Simulation summary

1. wurtzite aluminium nitride [P63mc, no. 186], nearest-neighbor V(N)–V(Al) pair, M_tot = 1 μ_B at q = +3, M_tot = 0 μ_B at q = +2, metastable state at q = +2: r2SCAN meta-GGA (remark: the spin is unsure; may be a broken-symmetry spin state; one charge would lose its carrier to a band; such values missed their lab check) lattice relaxation energy in charge state +3, starting from the relaxed structure of charge state +2 0.57 eV, Huang–Rhys factor S for relaxation in charge state +3 from the geometry of charge state +2 8.8, effective phonon energy ħΩ in charge state +3, along the +3/+2 configuration coordinate 53 meV, lattice relaxation energy in charge state +2, starting from the relaxed structure of charge state +3 0.55 eV, Huang–Rhys factor S for relaxation in charge state +2 from the geometry of charge state +3 8.6, effective phonon energy ħΩ in charge state +2, along the +3/+2 configuration coordinate 52 meV
2. monoclinic HfO2 [P21/c], C on O's site next to Sn on Hf's site, on the O site with 3 Hf neighbours at a mean 2.08 Å, net spin 1 μB at charge +3 and 0 μB at charge +2: HSE06 hybrid DFT (remark: it has rearranged away from the named sites; one charge is never the lowest (negative U); such values missed their lab check) lattice relaxation energy in charge state +3, starting from the relaxed structure of charge state +2 1.19 eV, Huang–Rhys factor S for relaxation in charge state +3 from the geometry of charge state +2 30, effective phonon energy ħΩ in charge state +3, along the +3/+2 configuration coordinate 34 meV, lattice relaxation energy in charge state +2, starting from the relaxed structure of charge state +3 1.40 eV, Huang–Rhys factor S for relaxation in charge state +2 from the geometry of charge state +3 31, effective phonon energy ħΩ in charge state +2, along the +3/+2 configuration coordinate 40 meV
3. wurtzite ZnO [P63mc], Ru on Zn's site, net spin 1 μB at charge +3 and 0 μB at charge +2: DD-r2SCAN (remark: such values missed their lab check) lattice relaxation energy in charge state +3, starting from the relaxed structure of charge state +2 0.80 eV, Huang–Rhys factor S for relaxation in charge state +3 from the geometry of charge state +2 23, effective phonon energy ħΩ in charge state +3, along the +3/+2 configuration coordinate 30 meV, lattice relaxation energy in charge state +2, starting from the relaxed structure of charge state +3 0.90 eV, Huang–Rhys factor S for relaxation in charge state +2 from the geometry of charge state +3 24, effective phonon energy ħΩ in charge state +2, along the +3/+2 configuration coordinate 33 meV
4. 4H-carborundum [P63mc, no. 186], nearest-neighbor Mg(Si)–Mg(Si) pair, hexagonal and quasi-cubic Si sites, net spin 2 μB at charge 0 and 3 μB at charge -1, metastable configuration at charge 0: DD-r2SCAN (remark: may be a broken-symmetry spin state; the spin is unsure; such values missed their lab check) lattice relaxation energy in charge state 0, starting from the relaxed structure of charge state -1 0.29 eV, Huang–Rhys factor S for relaxation in charge state 0 from the geometry of charge state -1 4.3, effective phonon energy ħΩ in charge state 0, along the 0/-1 configuration coordinate 56 meV, lattice relaxation energy in charge state -1, starting from the relaxed structure of charge state 0 0.32 eV, Huang–Rhys factor S for relaxation in charge state -1 from the geometry of charge state 0 4.7, effective phonon energy ħΩ in charge state -1, along the 0/-1 configuration coordinate 60 meV